Calculated properties

Compound; Space group; Case; Theory; Result
Cd2BaS3; Cmmm; -; GGA-PBEsol; longest Ba–neighbour distance in the first coordination sphere 3.330 Å
TiBaO3; C2221; +2.4% isotropic strain within the (001) plane; GGA-PBEsol; "longest Ba–neighbour distance in the first coordination sphere 3.049 Å; strain along the (001) plane normal -0.989 %"
SnTiBa2O6; Pmm2; +2% isotropic strain within the (001) plane; GGA-PBE; "longest Ba–neighbour distance in the first coordination sphere 2.991 Å; strain along the (001) plane normal -1.601 %"
yavapaiite-type MoBaP2O8; -; uniaxially strained by +2% along [001]; GGA-PBEsol; "longest Ba–neighbour distance in the first coordination sphere 3.144 Å; mean transverse strain ε_trans -0.494 %"
Hf2SnBaO6; Amm2; uniaxially strained by +0.5% along [100]; GGA-PBE; "longest Ba–neighbour distance in the first coordination sphere 3.078 Å; mean transverse strain ε_trans -0.117 %"
Ti3SrBa2O9; Pmm2; uniaxially strained by -1% along [010]; GGA-PBE; "longest Ba–neighbour distance in the first coordination sphere 2.979 Å; mean transverse strain ε_trans 0.490 %"
orthorhombic BaBr2; Pnma; at 8 GPa; GGA-PBEsol; "longest Ba–neighbour distance in the first coordination sphere 3.403 Å; relative volume variation -17.28 %"
SnTi2Ba3O9; Cmmm; +0.75% isotropic strain within the (010) plane; GGA-PBEsol; "longest Ba–neighbour distance in the first coordination sphere 2.886 Å; strain along the (010) plane normal -0.442 %"
Fe2BaS3; Cmcm; -; GGA-PBEsol; longest Ba–neighbour distance in the first coordination sphere 3.788 Å
TaScBa2O6; Pmm2; uniaxially strained by +3% along [100]; r²SCAN; "longest Ba–neighbour distance in the first coordination sphere 3.079 Å; mean transverse strain ε_trans -0.733 %"
Ba2Ni5Ge4; C2/m; -0.8% biaxial strain in the (010) plane; r²SCAN; "longest Ba–neighbour distance in the first coordination sphere 4.071 Å; strain along the (010) plane normal 0.406 %"
BaN2; C2/c; uniaxially strained by -2.4% along [100]; r²SCAN; "longest Ba–neighbour distance in the first coordination sphere 3.055 Å; mean transverse strain ε_trans 0.841 %"
Ti2SrBaO6; Pm; +2.4% isotropic strain within the (001) plane; GGA-PBE; "longest Ba–neighbour distance in the first coordination sphere 2.974 Å; strain along the (001) plane normal -2.848 %"
BaSi; Cmcm; -3% isotropic strain within the (001) plane; GGA-PBEsol; "longest Ba–neighbour distance in the first coordination sphere 4.146 Å; strain along the (001) plane normal 1.402 %"
BaSrRu2O6; Imm2; +0.5% biaxial strain in the (001) plane; GGA-PBE; "longest Ba–neighbour distance in the first coordination sphere 3.028 Å; strain along the (001) plane normal -0.416 %"
NbLaBa2O6; C2/m; +1% isotropic strain within the (001) plane; GGA-PBEsol; "longest Ba–neighbour distance in the first coordination sphere 2.831 Å; strain along the (001) plane normal -1.006 %"